Ti₂Ni₂Al intermetallic (space group P4/mbm, No. 127), (1 0 0) slab, 6.7 Å film | DFT (r2SCAN) | average DOS within approximately ±0.2 eV of the Fermi level: 0.987 states/eV per atom
cadmium mercury telluride (CdHg₂Te₃) (space group Cc, No. 9), (0 1 0) slab, 20.7 Å film | hybrid DFT (HSE06) | EA: 4.4 eV
KReO4 (space group C2/c), Sr substituting for K, 1 in 4 | PET-OMat-S (machine-learned potential) | substitution energy: -1.5 eV
SrY₄In₅ intermetallic (space group P4/mmm, No. 123), (1 1 0) slab, 10.6 Å film | DFT (r2SCAN) | mean nearest-neighbor separation: 3.239 Å | slab thickness d between the centres of the outermost atoms: 8.919 Å | shortest interatomic distance: 3.159 Å
zirconium niobium nitride (ZrNb₂N) (space group P4/nmm, No. 129), (1 0 0) slab, 8.2 Å film | DFT (LDA) (remark: doubtful: it includes the strain energy of another functional's geometry) | γ_surf: 2.7 J m-2
LaRu2B2, (010) film, about 9 Å thick, with Nd for the outermost La | PBEsol+DMFT | largest local d moment surviving at long times in the paramagnet: 0.156 μB | highest instantaneous on-site magnetic moment of the d electrons: 1.524 μB | quasiparticle mass renormalisation: 1.139
TaSi2 (space group P3212), Bi substituting for Si, 1 in 18 | DFT (r2SCAN) | a-axis lattice constant: 4.835 Å | lattice constant c: 6.622 Å | average of the 14 shortest interatomic distances from the doping site: 2.952 Å | relative change in mean atomic volume: 3.487 %
Ca2Sc3Se6 (space group C2/m) | PET-MAD-S 1.6 (machine-learned potential) | volume: 25 Å^3/atom
lanthanum yttrium indium selenide (La₂YIn₃Se₆) (space group C2/m, No. 12) | DFT (r2SCAN) | formation energy: -1.5 eV per atom
niobium sulfide (Nb₃S) (space group C2, No. 5), N-for-S substitution, 1 in 8 | DFT-PBEsol | substitution energy: 1.6 eV
lithium nickel copper oxide (Li₂NiCuO₄) (space group P2/m, No. 10), neutral O vacancy defect (3-fold site), 32-atom cell | hybrid DFT (HSE06) (remark: doubtful) | total magnetization of the cell: 2 μB
Rh₅Pd intermetallic (space group P4/mmm, No. 123), (1 1 0) slab, 7.6 Å film | DFT (r2SCAN) | vacuum work function: 5.1 eV
Cd₃Zn₂Se₂Te₃(112̄0) slab (space group R3m, No. 160), 8.7 Å film | BEEF-vdW | EA: 4.2 eV
In₂AlPAs₂ (space group P3m1, No. 156), neutral In antisite on the As site (site 2 of 4), 48-atom cell | DFT (r2SCAN) | mean outward displacement of first-shell atoms from the defect site: 0.152 Å | maximum host-atom displacement Δr_max: 0.196 Å
SrTeO₄ (space group C2/c, No. 15) | DFT-PBEsol | formation energy: -1.8 eV per atom
Hf₂Ti₄In₃ intermetallic (space group C2/m, No. 12), (1 0 0) slab, 20.7 Å film | r2SCAN+D3(BJ) | calculated E_gap: 0.0 eV